amorphous HfO₂ with 6.7 OH per 100 Å² of surface, reaction O-[C3H9Si]* + ZrCp(NMe2)3 → O-Zr(C5H5)(NMe2)2* + [C3H9Si]NMe2 (ZrCp(NMe2)3 = (cyclopentadienyl)tris(dimethylamido)zirconium) at a full inhibitor layer of (dimethylamino)trimethylsilane (bound by SiMe3(NMe2) + H* → SiC3H9* + C2H7N; 2.5 per nm²), less one molecule per cell,, 1.19 nm² periodic slab, gas held at 10 Pa | transition-state theory on ωB97M-V//r2SCAN+rVV10 (remark: not checked against measurements; from a constrained structure, not a true saddle; one patch of a glass that a learned potential made; with estimated vibrations) | log10 of the rate constant of the reaction from the adsorbed state in s⁻¹ (250 °C): -7.2